According to r²SCAN, Zn₇GeF₁₆ (No. 5) has a theoretical density of 4.91 g/cc, an energy relative to competing phases of 48 meV atom⁻¹ and a cohesive energy (E_coh) of 3.68 eV/atom.
At the HSE level, BiCoTeO₆ (No. 163) shows a computed smallest valence-to-conduction band separation at the same k-point of 3.36 eV.
According to r²SCAN, MgZn₂BeO₄ (No. 121) has a net spin moment of 0.00 μ_B/atom.
At the r²SCAN level, CaCu5-type LaCu5 (P6/mmm) shows a bulk modulus K of 108 GPa.
At the r2SCAN+rVV10 level, a neutral Te vacancy in NaBiTeS (P21/m) (Te-rich) shows a ΔEf of 1.83 eV.
According to GGA-PBEsol, the (133) surface of Zr6AgAu2 (Fmmm) has a surface energy γ of 1.64 J/m^2.
At the r2SCAN+rVV10 level, the (01-12) surface of skutterudite Sn3Ir2Se3 (R-3) (remark: may be polar) shows a surface energy γ of 1.34 J/m^2.
At the r²SCAN level, Ho₂Rh₁₂As₇ (No. 147) (remark: 4f moments left out) shows a net spin moment of 0.00 μ_B/atom.
According to r²SCAN, Ga₃AlO₆ (No. 2) has a bulk modulus K of 188 GPa.
According to evGW0, ruthenium tetraoxide (No. 15) has a computed band gap Eg of 5.31 eV.
At the G0W0 from r2SCAN level, PdTeSe (No. 156) (start: r²SCAN) shows a G_0W_0(r²SCAN) QP spectral weight Z at the Fermi energy of 0.73, a Fermi-level band narrowing in r2SCAN-based single-shot GW of -5 % and a G0W0 occupied bandwidth (r2SCAN starting point) of 6.50 eV.
At the r2SCAN+rVV10 level, In₂AsP (110) (No. 122) shows a surface energy γ of 0.76 J/m^2.
According to r²SCAN, a neutral Ga-site vacancy in VWGaB₂ (No. 59) (Ga-rich) has a ΔEf of 0.10 eV.
At the r2SCAN+rVV10 level, BeHf₄Zr₂Cl₁₂ (No. 2) shows a formation energy per atom of -1.87 eV/atom.
At the r2SCAN+U level, Sr₈GaV₃O₁₆ (No. 12) shows a formation energy per atom of -2.96 eV/atom.
According to r2SCAN+rVV10, Ba₂HoInSe₅ (No. 36) has a theoretical density of 5.90 g/cc and an energy relative to competing phases of -8 meV atom⁻¹.
At the r2SCAN+rVV10 level, V₂Mo₂O₁₁ (100) (No. 59) shows a semilocal EA of 7.15 eV and an ionization energy (IE) calculated with a semilocal XC functional of 8.81 eV.
According to r²SCAN, ytterbium orthoborate (No. 167) (remark: the magnetic order is undecided) has a largest site-resolved magnetic moment of 0.93 μB, a μ_0M_s of 0.20 T and an E(lowest non-FM order) − E(FM) of 0.0 meV per magnetic atom.
At the the study of a defect in DD-RSH-CAM (with r2SCAN's lattice and size correction) level, a H interstitial defect in Na₂ZnO₂ (No. 14) shows a Hi donor transition level below the CBM, calculated with DD-RSH-CAM of 0.47 eV, an EA − E_VBM of the defect (DD-RSH-CAM) of 4.63 eV, a min(ET − EV, EC − ET) for the deepest defect level in DD-RSH-CAM of 0.47 eV and an E_f(H_i⁺) at the VBM (DD-RSH-CAM, relative to H₂ gas) of -3.11 eV.
According to the study of adsorption in HSE06+D4 (starting from r2SCAN's structures), Ni₂CuAl (110) (No. 225) has a ΔE_ads(COOH) at the HSE06-D4 level of -1.89 eV, a ΔE_ads(HCOO) at the HSE06-D4 level of -2.22 eV and an adsorption energy of COOH relative to that of HCOO at the HSE06-D4 level of 0.33 eV.
At the r²SCAN level, Ca9As2S6 (Pnma) shows a theoretical density of 2.77 g/cc, an energy relative to competing phases of 36 meV atom⁻¹ and a cohesive energy (E_coh) of 4.59 eV/atom.
According to r²SCAN, La₅Au₂Bi₃Sb₂ (011̄4) (No. 164) has a r2SCAN molecular adsorption energy of H₂ of -0.14 eV.
According to r2SCAN+rVV10, interstitial Ag in HgSc2SnS6 (I41/amd) has an effective volume of one added silver atom of 9.4 Å3 and a difference in total cell magnetic moment (with minus without one interstitial Ag atom) of 0.00 μB.
According to HSE, NaSrTiTaN₄ (No. 129) has a computed band gap Eg of 1.34 eV.
According to r²SCAN, Lu₂NiSb₂ (No. 160) has a net spin moment of 0.00 μ_B/atom.
According to r²SCAN, Co₃Zn₄ (No. 139) has a largest site-resolved magnetic moment of 1.82 μB, a μ_0M_s of 0.67 T, an unsigned degree of spin polarisation at EF of 30 % and an E(lowest non-FM order) − E(FM) of 20 meV per magnetic atom.
According to r²SCAN, LiCu₂O₄ (No. 227) has a largest site-resolved magnetic moment of 0.77 μB, a μ_0M_s of 0.52 T, an unsigned degree of spin polarisation at EF of 100 % and an E(lowest non-FM order) − E(FM) of 21 meV per magnetic atom.
At the r²SCAN level, ScFe₄B (No. 191) (elements: metals) shows a lowest formation energy of an AB + BA antisite defect pair of 2.48 eV.
At the r²SCAN level, BaTeS₃ (No. 62) shows a theoretical density of 4.12 g/cc, an energy relative to competing phases of -44 meV atom⁻¹ and a cohesive energy (E_coh) of 3.70 eV/atom.
At the r²SCAN level, Li2CaMgAl2N4 (Pc) shows a V/N of 11.2 Å^3/atom.
According to r²SCAN, Li₂TlBiMgSe₄ (112̄0) (No. 160) has a surface energy γ of 0.48 J/m^2.
At the r²SCAN level, Li₃TaTe₄ (No. 217) shows a shear modulus of elasticity of 17 GPa and a Young's modulus of 43 GPa.